Si0.5Ge0.5(100)-(2×1), with one H on each dimer atom, reaction Si-H* + ZrCl4 → Si-ZrCl3* + HCl (ligand exchange on a hydrogen-ended surface), 1.22 nm² cell
functional: transition-state theory on r²SCAN+rVV10
remark: not checked against measurements; one random arrangement of the alloy; the products lie above the transition state
log10 of the rate of crossing the barrier in s⁻¹ (from the gas at 1 Torr, per free site, 100 °C): -13.6
log10 of the rate of crossing the barrier in s⁻¹ (from the gas at 1 Torr, per free site, 200 °C): -10.3
log10 of the rate of crossing the barrier in s⁻¹ (from the gas at 1 Torr, per free site, 300 °C): -8.1
log10 of the rate of crossing the barrier in s⁻¹ (from the gas at 1 Torr, per free site, 400 °C): -6.5
log10 of the rate constant of crossing the barrier in s⁻¹ (from the adsorbed state, 100 °C): -8.2
log10 of the rate constant of crossing the barrier in s⁻¹ (from the adsorbed state, 200 °C): -3.6

Zn + Tc system (two neutral atoms in free space), interaction energy as a fraction of the bare internuclear repulsion, lowest state identified
functional: scalar-relativistic r²SCAN
remark: not checked against measurements
screening function (0.3 Å apart): 0.132
screening function (0.35 Å apart): 0.104
screening function (0.4 Å apart): 0.0822
screening function (0.45 Å apart): 0.0662
screening function (0.5 Å apart): 0.0541
screening function (0.6 Å apart): 0.0343

the aqueous cleavage of the Si-O bond of Si(CH3)3-OSi(OH)3 (a cluster model of a silylated oxide or low-k film) by acid hydrolysis with H3O⁺, 3 further explicit waters, etchant at 1 mol/L, direct path with no adduct
functional: ωB97M-V/C-PCM//B3LYP-D4
remark: this method missed its lab check; probably too high, as the hydronium must stay beside the bond
Gibbs energy barrier at 25 °C (largest rise from the reactants or any minimum reached first): 93.0 kJ/mol
log10 of the Eyring rate per bond in s⁻¹ (25 °C, 1 mol/L of etchant): -3.5

gas-phase reaction Ru(dmbd)(CO)2 + cyclo[NHSiH2NHSiH2] → RuH(cyclo[NSiH2NHSiH2])(dmbd)(CO)2, second reactant: a molecular model of a silazane ring of two Si; surface modeled: silicon nitride; dmbd: 2,3-dimethylbutadiene
functional: ωB97X-D3(BJ)
H-N distance (broken bond, in the product): 2.53 Å
H-N Mayer bond order (broken bond, in the product): 0.00
Ru-H distance (new bond in the product): 1.58 Å
Ru-H Mayer bond order (new bond in the product): 0.87
Ru-N distance (new bond in the product): 2.10 Å
Ru-N Mayer bond order (new bond in the product): 0.52

SiGe (space group F-43m) doped with Sb to 1.5×10²¹ cm⁻³ (6.25% substitution of Si), long-range-ordered alloy, regularly spaced neutral dopants, constrained to the pristine r2SCAN cell, no SO coupling
functional: DFT-r2SCAN
remark: not checked against measurements; the sampled k-points may miss some valleys
Fermi level above the conduction band edge: 0.353 eV

the gas-phase dissociative electron attachment e⁻ + SiOF(OH) → SiOF + OH⁻
functional: B2GP-PLYP-D3(BJ)//ωB97X-D3(BJ)
remark: not checked against measurements
thermochemical threshold energy at 0 K: 3.54 eV

the reaction RuCl2(CO)3* + BH2* → RuCl(CO)3* + BH2Cl* on Ru(0001)
functional: harmonic transition-state theory on optB88-vdW//rev-vdW-DF2
remark: the same calculation in rev-vdW-DF2 missed its lab check on barriers; only an estimate, as no saddle converged
log10 of the forward rate constant in s⁻¹ (200 °C, per site at unit coverages): 6.5
log10 of the forward rate constant in s⁻¹ (300 °C, per site at unit coverages): 7.5
log10 of the forward rate constant in s⁻¹ (400 °C, per site at unit coverages): 8.2
log10 of the backward rate constant in s⁻¹ (300 °C, per site at unit coverages): 6.0

gas-phase reaction CH3C(O)OH + cyclo[OSiH2OSiH2OSiH2] → CH3C(O)OSiH2OSiH2OSiH2OH, second reactant: a molecular model of a siloxane ring of three Si; surface modeled: silica
functional: ωB97M-V//ωB97X-D3(BJ)
remark: not checked against measurements
reaction enthalpy at 298 K: -25.8 kJ/mol
Gibbs energy of reaction at 100 °C and 1 bar: 28.9 kJ/mol
Gibbs energy of reaction at 200 °C and 1 bar: 43.9 kJ/mol
Gibbs energy of reaction at 300 °C and 1 bar: 58.8 kJ/mol
Gibbs energy of reaction at 400 °C and 1 bar: 73.4 kJ/mol

single Zn atom on unsupported graphene with a six-carbon pore, one hexagon in size, whose 6 pore-edge atoms are substituted by O
functional: HSE06+rVV10 on r²SCAN+rVV10 geometries
remark: not checked against measurements
barrier to pass through the sheet from where it lands: 0.49 eV

a shorted capacitor of wurtzite AlN (0001) between Rh(110) electrodes, 8 cation planes thick, fcc Rh strained to fit the film, abrupt single-domain model
functional: spin-polarized r²SCAN+rVV10 on geometries relaxed without spin
remark: the same calculation in HSE06 missed its lab check
electron barrier (interface that the polarization points away from): 3.60 eV
electron barrier (interface that the polarization points toward): 2.52 eV
hole barrier (interface that the polarization points away from): 1.30 eV
hole barrier (interface that the polarization points toward): 2.37 eV

α-AlF$_3$(01$\bar{1}$2) at its fivefold-coordinated site, reaction Al(NMe2)3* → Al vacancy + Al(NMe2)3(g) at a top Al atom (originally bonded to 5 F), periodic surface cell, 1.92 nm² in area
functional: ωB97M-V//r²SCAN+rVV10
remark: not checked against measurements; a state may be metastable
desorption energy of the etch product: 4.46 eV

D022 Ni$_3$V (space group I4/mmm)
functional: RPBE
lattice constant a: 3.5596 Å
lattice constant c: 7.2737 Å
expt.: a = 3.55 Å (TiAl3 type (DO22))

Pca2₁ Hf$_{0.25}$Zr$_{0.75}$O$_2$ with an uncompensated oxygen-vacancy concentration of 6.25% of the O sublattice, stress-free, single Zr$_{24}$Hf$_8$O$_{60}$ special quasirandom structure, collective polarization reversal through the Pbcm intermediate with oxygen crossing the cation planes
functional: HSE06 on r²SCAN+rVV10 geometries
calculated band gap (at the transition state): 2.05 eV

MoSi2 (space group I4/mmm), off-center N on Si's site
functional: DFT-PBEsol
remark: not checked against measurements
formation energy relative to that of N's most stable site (extreme Mo-rich limit, where a native defect costs no energy): 0.00 eV
formation energy relative to that of N's most stable site (extreme Si-rich limit, where a native defect costs no energy): 3.98 eV
formation energy relative to that of N's most stable site (chemical potentials midway between their two extremes): 0.24 eV

bare non-crystalline InGaZnO$_4$, surface O atom (bonded to 2 Ga and Zn; 3.1 Å below the surface's top heavy atom)
functional: PBEsol ΔSCF on r²SCAN+rVV10 geometries
remark: its lab check passed, but had no case like this; one small patch, and a learned potential made the glass
core-level O 1s binding energy (from the vacuum level, calibrated to one measured line): 536.50 eV
core-level O 1s binding-energy shift (relative to the substrate's own line): 0.41 eV

ferroelectric orthorhombic hafnia, F$_{O}$ defect, 3-fold Hf-coordinated O site, mean distance 2.10 Å, total magnetic moment 1 μB for q = 0 and 0 μB for q = -1, metastable configuration for q = 0
functional: DFT-HSE06
remark: one charge is never the lowest (negative U); such values missed their lab check
relaxation energy (charge 0, from the geometry of charge -1): 1.37 eV
Huang Rhys factor (charge 0, from the geometry of charge -1): 61
effective phonon energy (charge 0, along the 0/-1 configuration coordinate): 19 meV
relaxation energy (charge -1, from the geometry of charge 0): 0.96 eV
Huang Rhys factor (charge -1, from the geometry of charge 0): 36
effective phonon energy (charge -1, along the 0/-1 configuration coordinate): 21 meV

NiCl$_2$(10$\bar{1}$4) surface, reaction Ni* + 2 Cl* + 2 H(Me2amd)(g) → Ni vacancy + Ni(Me2amd)2(g) + 2 HCl(g) (Me2amd = N,N'-dimethylacetamidinate) at a top Ni atom (originally bonded to 5 Cl), periodic surface cell, 1.44 nm² in area
functional: HSE06-D3(BJ)//r²SCAN+rVV10
remark: r2SCAN+rVV10 missed its lab check on which materials etch
overall reaction energy per atom removed: 3.87 eV

one Ir atom on a free-standing octahedral (1T) ZrS$_2$ monolayer missing one S atom from the upper face and a nearest S atom from the lower face
functional: RPBE on r²SCAN+rVV10 geometries
remark: not checked against measurements; the empty opening is metastable; leaving the opening costs more
barrier to pass through the sheet from where it lands: 1.68 eV

P at the Cu(111)/TiN(111) coincidence interface with N-terminated TiN, substituting for Cu 0.8 Å from the interface plane, one solute atom per 0.66 nm², matched at 4:3 surface cells, rotated by 30°, TiN strained by -2.4% and -2.4%
functional: DFT-r2SCAN
remark: not checked against measurements; an idealized interface, with no sites tried inside the TiN
segregation energy from a substitutional site in bulk Cu (negative if bound): 0.55 eV

Cl + As system (two neutral atoms in free space), zero of energy at infinitely separated atoms, lowest electronic state obtained
functional: scalar-relativistic r²SCAN
remark: not checked against measurements
interaction energy (1.1 Å apart): 62.72 eV
interaction energy (1.2 Å apart): 39.76 eV
interaction energy (1.3 Å apart): 24.21 eV
interaction energy (1.4 Å apart): 13.87 eV
interaction energy (1.5 Å apart): 7.119 eV
interaction energy (1.6 Å apart): 2.774 eV

diamond cubic Si (space group Fd-3m), Ta on Si's site, net spin 1 μB at charge 0 and 2 μB at charge -1
functional: HISS
remark: this method missed its lab check
transition level above valence band (0/-1): 1.02 eV
transition level below conduction band (0/-1): 0.39 eV
expt.: Si (Fd-3m): defect level below the conduction band 0.22 eV (for Ta, acceptor)

MnS(g) + e⁻ → Mn(g) + S⁻(g)
functional: r²SCAN-D4//ωB97X-D3(BJ)
remark: not checked against measurements
thermochemical threshold energy at 0 K: 1.64 eV

A15 OsMo$_3$, geometry optimized at the r²SCAN level
functional: PBEsol + Boltzmann transport with a constant mean free path
remark: the same calculation in r2SCAN missed its lab check; the mean Hall coefficient's sign depends on the scattering that is assumed
apparent carrier density from the size of the mean Hall coefficient at 295 K: 14.2 ×10²² cm⁻³
Hall mobility at 295 K per nm of mean free path: 0.568 cm²/(V s)

CuAl2-type In$_2$Ag, (110) single crystal, transport along [1$\bar{1}$1], fully diffuse surface scattering (p = 0)
functional: r²SCAN + a Boltzmann size-effect model
remark: not checked against measurements; its bulk resistivity comes from a calculation that missed its lab check
thin-film resistivity at 295 K (5 nm thick): 18.7 μΩ cm
thin-film resistivity at 295 K (10 nm thick): 16.0 μΩ cm
thin-film resistivity at 295 K (20 nm thick): 14.4 μΩ cm